wurtzite GaN (space group P63mc), In on Ga's site next to a vacancy of N, charge +2, spin 1/2, about Cs symmetry, nucleus: Ga with 4 N at 1.92 to 1.99 Å, 6.33 Å from the atom with the most spin, mean of 2 alike by DD-PBE0 on HSE06 geometries -> ⁶⁹Ga quadrupole coupling constant 14.7 MHz, spin density integrated over the atom's Voronoi cell 0.002 electrons
β-gallium oxide, (Be_Ga + Ge_Ga) complex, charge +1, spin 1/2, on the Ga site with 4 O at a mean 1.84 Å and the Ga site with 4 O at a mean 1.84 Å, about C1 symmetry, nucleus: Ga with 6 O at 1.94 to 2.09 Å, 4.17 Å from the atom with the most spin by PBEsol on HSE06 geometries -> ⁶⁹Ga quadrupole coupling constant 8.78 MHz, spin density integrated over the atom's Voronoi cell 0.000 electrons